The band of the Si-O stretch of OH bonded to Si (mixed with the motion of the slab's own bonds; the lower in wavenumber of 2 such; one mode per cell) at the reacting site before the step O-HfCl3* + H2O2 → O-HfCl2(OOH)* + HCl (earlier: HfCl4 binds at O-H and loses Cl as HCl) on (101)-oriented alpha-cristobalite SiO$_{2}$ with 4.9 Q3 Si-OH surface sites per nm² (cell covering 1.6 square nanometres) was studied in HSE06-D3(BJ) (remark: not checked against measurements), where its I$_{IR}$ per cell (E ⊥ surface) equals 29 km/mol.